Compound & Space group & System & Functional & Remark & Work function Φ [eV] \\
\hline
α-NbPd3 & - & (100)-oriented surface, 7.9 Å film & GGA-PBE & - & 4.66 \\
WP2 & Cmc21 & (010) surface, 22.2 Å film & GGA-PBE & - & 4.89 \\
rock salt InN & - & (001)-oriented surface, 11.6 Å film & GGA-PBEsol & doubtful & 4.29 \\
W & - & (110)-oriented film, about 11 Å thick, with Mo for the outermost W & GGA-PBEsol & - & 4.57 \\